PBEsol + dilute-defect thermodynamics gives HfSi2 (hafnium disilicide) (Cmcm) (0.2 at% Hf above stoichiometry) (remark: the same calculation in r2SCAN missed its lab check on diffusion in compounds) a c-axis effective activation energy for diffusion mediated by Si vacancies at 300 °C, E_f + Em of 0.35 eV, an Arrhenius activation energy of Dc for the Hf antisite-vacancy pair at 300 °C, including defect formation and migration of 1.88 eV and an effective diffusion activation energy, interstitial Si, c direction, 300 °C, including formation and migration contributions of 5.18 eV.

PBEsol + dilute-defect thermodynamics gives VSi2 (vanadium disilicide) (P6222) (0.2 at% V above stoichiometry) (remark: the same calculation in r2SCAN missed its lab check on diffusion in compounds) an effective Ea of diffusion by the Si vacancy mechanism at 300 °C, basal plane, sum of formation and migration energies of 2.10 eV and an Ea,eff(Si_i, basal, 300 °C), formation + migration of 6.13 eV.

PBEsol + dilute-defect thermodynamics gives LaSi2 (lanthanum disilicide) (I41/amd) (0.2 at% Si above stoichiometry) (remark: the same calculation in r2SCAN missed its lab check on diffusion in compounds) an effective Ea of diffusion by the Si vacancy mechanism at 300 °C, basal plane, sum of formation and migration energies of 1.73 eV and a Q_eff ⊥ c (300 °C, La antisite-vacancy pair, formation + migration) of 8.77 eV.

r2SCAN + dilute-defect thermodynamics predicts that RhSi (rhodium silicide) (Pnma) (0.2 at% Rh above stoichiometry) (remark: this method missed its lab check on diffusion in compounds) has a c-axis effective activation energy for diffusion mediated by Si vacancies at 300 °C, E_f + Em of 2.22 eV and an effective diffusion activation energy, interstitial Si, c direction, 300 °C, including formation and migration contributions of 5.02 eV.